Calculated properties

Compound	Symmetry	System	Theory	Remark	γ_surf [J/m^2]
Hf2CSb (11-20) surface	P63/mmc	film 8.4 angstroms in thickness	PBEsol	-	1.97
Ga4InAs2Sb3 (100) surface	I-4m2	film 6.4 angstroms in thickness	MACE-MPA-0 (machine-learned potential)	-	0.44
Fe3La2 (10-10) surface	P-3m1	film 3.5 angstroms in thickness	PBEsol	-	1.48
Pb5SSe3Te (010) surface	Cm	film 8.7 angstroms in thickness	HSE06	-	0.23
Y2Se3	C2/c	(010) surface, 12.0 Å film	r²SCAN	-	0.47
Ti2RuRh	Fm-3m	(110) surface, 10.8 Å film	WC	doubtful: it includes the strain energy of another functional's geometry	2.18
CuPt2Ti (100) surface	I4/mmm	film 3.9 angstroms in thickness	PBEsol	-	2.46
Ir3Si (101) surface	I4/mcm	film 8.7 angstroms in thickness	HSE06	doubtful: it includes the strain energy of another functional's geometry	2.62
TaAs	P63/mmc	(11-20) surface, 10.0 Å film	SOGGA	doubtful: it includes the strain energy of another functional's geometry	2.05
Al2SrTe4 (100) surface	I422	film 12.3 angstroms in thickness	HSE06	-	0.15
VSc2C2 (010) surface	C2/c	film 19.3 angstroms in thickness	r²SCAN	-	2.21
Nb5Mo4Al	P4/mmm	(110) surface, 9.1 Å film	r²SCAN+SOC	doubtful: it includes the strain energy of another functional's geometry	2.52
La2PtAl6Si4	R-3m	(10-11) surface, 7.2 Å film	PBEsol	-	1.26
PdPt2Ti2 (100) surface	P4/mbm	film 3.6 angstroms in thickness	LDA	doubtful: it includes the strain energy of another functional's geometry	2.31
Cs2Sb (110) surface	Pnma	film 8.8 angstroms in thickness	PET-MAD-S 1.6+D3(BJ) (machine-learned potential)	-	0.33
Sn4In2NiSc2 (100) surface	Cmmm	film 6.3 angstroms in thickness	PET-MAD-S 1.6 (machine-learned potential)	-	0.97